| Crystal | Symmetry | Case | Theory | Remark | Result |
|---|---|---|---|---|---|
| AgRh₂Y₅ | Fmmm | point defect Cu_Ag, on 1 of 4 sublattice sites | PET-OMat-S (machine-learned potential) | - | substitution energy E_sub 0.48 eV |
| MgB₂C₂ | Pnnm | point defect V_Mg (q = 0), simulation box of 60 atoms | HSE | - | computed maximum bandgap in the neighbourhood of the Fermi energy 1.926 eV; computed electronic gap between occupied and empty levels 0.000 eV |
| Sn2GeSi9 | P1 | In substituting for Sn (next to 2 Ge and 2 Si), 1 in 4 | SCAN | doubtful: it includes the strain energy of another functional's geometry | substitution energy E_sub 0.24 eV |
| Ru₅Mo | P6̄m2 | - | r²SCAN | doubtful: differences from other cells or methods may come from unequal k-meshes, smearings or other settings | a 2.719 Å; unit-cell parameter c 25.95 Å |
| Ni₅Pd₂Fe | I4/mmm | - | r²SCAN | - | near-Fermi-level density of states (DOS, window half-width ≈ 0.2 eV) 0.692 states/eV per atom; electron spin polarization in an energy window around EF -54.60 %; shear modulus (VRH average) 88.70 GPa; E_VRH 232.2 GPa; C11 285.5 GPa; C12 165.1 GPa |
| Al₄CuPt₃Ca₂ | P4̄m2 | point defect V_Ca (q = 0), simulation box of 30 atoms | r2SCAN+SOC | - | near-Fermi-level density of states (DOS, window half-width ≈ 0.4 eV) 0.432 states/eV per atom |
| MoTaHf₂Si₂ | Pmc2₁ | vanadium substituting for Ta, on 1 of 4 sublattice sites | r²SCAN | - | near-Fermi-level density of states (DOS, window half-width ≈ 0.4 eV) 0.286 states/eV per atom |
| Ca6S5 | C2/m | (010) surface, 11.9 Å film | HISS | - | ionization potential 3.47 eV |
| Sn₂SiGe₃Se₁₂ | P1 | - | GGA-PBEsol | - | conduction-band effective mass 0.23 mₑ |
| CuSrGe | P2₁3 | point defect Au_Cu, on 1 of 8 sublattice sites | GGA-PBEsol | doubtful: the average over energy may be far from the value at the Fermi level itself, and can even change the other way | near-Fermi-level density of states (DOS, window half-width ≈ 0.4 eV) 0.468 states/eV per atom |
| HfZrTiS6 | Cm | - | HLE16 | - | hole effective mass mh* harmonically averaged over directions 0.534 mₑ |
| ZnAu₃Y₄ (110) surface | P4/mmm | d_slab = 5.0 Å | r²SCAN | - | surface energy σ 1.12 J m⁻² |
| ordered CdPtSi₀.₅Ge₀.₅ | Pmc2₁ | - | GGA-PBEsol | - | E_f -0.37 eV atom⁻¹ |
| Y8GaGe3Te4 | R-3m | Sn substituting for Ge, 1 in 6 | HISS | - | near-Fermi-level density of states (DOS, window half-width ≈ 0.4 eV) 0.289 states/eV per atom |
| LuYO₃ | R3̄ | - | MACE-MPA-0 (machine-learned potential) | - | atomic volume 14.2 Å³ per atom |
| TaRh2Zn | I4/mmm | (100) surface, 8.1 Å film | r²SCAN | - | near-Fermi-level density of states (DOS, window half-width ≈ 0.2 eV) 0.719 states/eV per atom |
| Zn₂CdSSe₂ (100) surface | I4̄m2 | d_slab = 8.0 Å | HISS | - | electron affinity (EA) 3.58 eV |
| CaCuW2O8 | P-1 | - | r2SCAN+D3(BJ) | - | largest single-site spin moment (m_max) 0.682 μB |
| ZnCaBaAs₂ (110) surface | Cmc2₁ | d_slab = 8.4 Å | HSE | - | computed VBM–CBM gap 1.69 eV |
| NaLa2IrO6 | P21/c | neutral O vacancy (site 3 of 3), 40-atom cell, from the pure elements | N12 | doubtful: it includes the strain energy of another functional's geometry | E_form 3.59 eV |
| cesium bromodiiodide | Pnma | - | HSE | - | computed VBM–CBM gap 3.00 eV |
| VTaIn₆O₈ | Pmm2 | - | GGA-PBEsol | - | atomic volume 18.6 Å³ per atom |
| RaPdO3 | P63mc | Cu substituting for Pd, 1 in 6 | HSE | doubtful: it includes the strain energy of another functional's geometry | substitution energy E_sub 1.78 eV |
| PtRu (110) surface | P4/nmm | d_slab = 7.6 Å | HSEsol | - | near-Fermi-level density of states (DOS, window half-width ≈ 0.2 eV) 0.843 states/eV per atom |
| SnTi₂NbS₈ | C2 | - | r2SCAN+D3(BJ) | - | near-Fermi-level density of states (DOS, window half-width ≈ 0.4 eV) 0.330 states/eV per atom |
| ordered CsCl₀.₇₅Br₀.₂₅ | Cmmm | point defect Se_Cl (site 2 of 2), on 1 of 12 sublattice sites | GGA-PBEsol | - | net magnetic moment of the simulation cell (spin only) 1 μB; largest single-site spin moment (m_max) 0.842 μB |
| SnCoCuSe₄ | Imma | - | MGGAC | - | computed VBM–CBM gap 0.59 eV |
| ordered HfTaS₀.₅Se₃.₅ | P3m1 | - | rVV10 | - | near-Fermi-level density of states (DOS, window half-width ≈ 0.4 eV) 0.384 states/eV per atom |
| Al₂CuCo₃ | P4mm | point defect V_Cu (q = 0), vs. pure elements, 24 atoms/cell | HSE | doubtful: it includes the strain energy of another functional's geometry | E_form 0.11 eV |
| CrAgTe₂ | R3̄m | - | r2SCAN+rVV10 | - | near-Fermi-level density of states (DOS, window half-width ≈ 0.2 eV) 0.091 states/eV per atom; electron spin polarization in an energy window around EF 85.74 %; largest single-site spin moment (m_max) 3.225 μB |
| NbSiSe | P4/nmm | - | r2SCAN+D3(BJ) | - | near-Fermi-level density of states (DOS, window half-width ≈ 0.4 eV) 0.386 states/eV per atom |
| Au₃Pt (100) surface | I4/mmm | d_slab = 10.3 Å | HSE | doubtful: it includes the strain energy of another functional's geometry | surface energy σ 1.23 J m⁻² |